First-principles data

Crystal & System & Functional & Remark & Molecular adsorption energy (negative if bound) [eV] \\
\hline
amorphous HfO$_2$ with 6.7 OH/nm² & dichlorodimethylsilane adsorbed, 1.19 nm² surface unit cell & r2SCAN+rVV10 & not checked against measurements; includes a rearrangement of the surface; one patch of a glass that a learned potential made; the adsorbed molecule has a nearly broken bond & -0.88 \\
amorphous SiO$_2$ with 4.1 OH/nm² & H2O adsorbed on a full inhibitor layer of butyltrihydroxysilane (bound by Si(nBu)(OH)3 + H* → SiC4H11O2* + H2O; 2.8 per nm²), 1.45 nm² surface unit cell & HSE06-D3(BJ)//r2SCAN+rVV10 & r2SCAN+rVV10 missed its lab check on layers' densities and losses; one patch of a glass that a learned potential made; the slab has a lower form & -0.75 \\
bare Cu(111) & HfCl4 adsorbed on a full inhibitor layer of isopropanol (bound by iPrOH → C3H7O* + ½ H2; 3.4 per nm²), less one molecule per cell,, 1.48 nm² cell & rev-vdW-DF2//r2SCAN+rVV10 & not checked against measurements & -0.64 \\
bare tungsten(110) & dimethylbis(methylcyclopentadienyl)hafnium adsorbed on a full inhibitor layer of aniline (bound by aniline → C6H6N* + ½ H2; 2.7 per nm²), less one molecule per cell,, 1.48 nm² surface unit cell & optB88-vdW//r2SCAN+rVV10 & not checked against measurements & -1.27 \\
F/TiN(111) (1 ML, adsorbed at the next-layer N sites) & tetrakis(dimethylamido)hafnium adsorbed, 0.93 nm² surface unit cell & RPBE//r2SCAN+rVV10 & not checked against measurements & 0.81 \\
bare ruthenium(10-10) & HfCl4 adsorbed on a full inhibitor layer of aniline (bound by aniline → C6H6N* + ½ H2; 3.3 per nm²), less one molecule per cell,, 0.92 nm² surface unit cell & r2SCAN+rVV10 & not checked against measurements; r2SCAN+rVV10's magnetism here may be an artefact & -1.72 \\